transition-state theory on optB88-vdW//r²SCAN+rVV10 gives bis(cyclopentadienyl)ruthenium adsorbed on OH-terminated monoclinic HfO₂(-111) (2.3 terminal and 2.3 bridging OH nm⁻²) (1.31 nm² periodic slab model) (remark: not checked against measurements; the reference surface relaxed to a lower form) an Arrhenius parameter E_a of molecular desorption at 250 °C of 0.72 eV, a log10 k_des (k_des in s⁻¹) for desorption of the intact molecule at 150 °C of 7.8, a log10 k_des (k_des in s⁻¹) for desorption of the intact molecule at 250 °C of 9.4, a log10 k_des (k_des in s⁻¹) for desorption of the intact molecule at 350 °C of 10.5 and a log10 k_des (k_des in s⁻¹) for desorption of the intact molecule at 450 °C of 11.3. transition-state theory on r²SCAN+rVV10 gives HfCl4 adsorbed on a full inhibitor layer of imidazole (bound by imidazole → C3H3N2* + ½ H2; 4.4 per nm²) on Ru(0001) (clean surface) (1.57 nm² periodic slab model) (remark: not checked against measurements; with estimated vibrations) an Arrhenius parameter E_a of molecular desorption at 250 °C of 1.51 eV, a log₁₀ of the Arrhenius prefactor for desorption of the intact molecule, in s⁻¹, at 250 °C of 17.0, a log10 k_des (k_des in s⁻¹) for desorption of the intact molecule at 150 °C of -1.0, a log10 k_des (k_des in s⁻¹) for desorption of the intact molecule at 250 °C of 2.5 and a log10 k_des (k_des in s⁻¹) for desorption of the intact molecule at 350 °C of 4.8. RPBE//r²SCAN+rVV10 gives the reaction Ru(EtCp)2 → C14H17Ru* + H* (by C-H scission; Ru(EtCp)2 = bis(ethylcyclopentadienyl)ruthenium) on Cu(100) (clean surface) (1.01 nm² periodic slab model) (remark: not checked against measurements) an E(adsorbed products) − E(separated reactants) of 1.51 eV. transition-state theory on r²SCAN+rVV10 predicts that the reaction Hf(MeCp)2Me2 → C14H19Hf* + H* (by C-H scission, on the surface's metal atoms; Hf(MeCp)2Me2 = dimethylbis(methylcyclopentadienyl)hafnium) on bare TiN(100) slab (1.78 nm² supercell, gas pressure 10 Pa) (remark: this method missed its lab check on sticking probabilities) has an Arrhenius activation energy of the reaction from the adsorbed state at 250 °C of 1.28 eV, a base-10 logarithm of the Arrhenius A factor for reaction from the adsorbed precursor state in s⁻¹ at 250 °C of 12.3, a log10 of the first-order rate constant for reaction of the adsorbed species, in s⁻¹, at 250 °C of -0.1 and a log10 of the reaction probability per surface collision at 250 °C of -7.3. transition-state theory on r²SCAN+rVV10 predicts that the reaction SiH2I2 → SiH2I* + I* at a full inhibitor layer of aniline (bound by aniline → C6H6N* + ½ H2; 2.7 per nm²), less one molecule per cell, on W(110) (clean surface) (1.48 nm² supercell, gas pressure 10 Pa) (remark: not checked against measurements; an upper limit; with estimated vibrations) has a log10 of the reaction probability per surface collision at 400 °C of 0.0. r²SCAN+rVV10 predicts that the reaction [C9H17N2]* + Ru(tmm)(CO)3 → [C9H17N2]Ru(tmm)(CO)2* + CO (Ru(tmm)(CO)3 = tricarbonyl(trimethylenemethane)ruthenium) at a full inhibitor layer of 1,3-diisopropylimidazol-2-ylidene (bound by IiPr + H* → C9H17N2*; 0.7 per nm²) on methylated a-SiO₂ slab modeling SiOCH, bearing 2.8 Si-CH₃ groups and 1.4 OH groups per nm² (1.45 nm² periodic slab model) (remark: not checked against measurements; a product has no bond to the surface, and might desorb; one patch of a glass that a learned potential made; the slab may have a lower form) has an E(adsorbed products) − E(separated reactants) of 1.60 eV.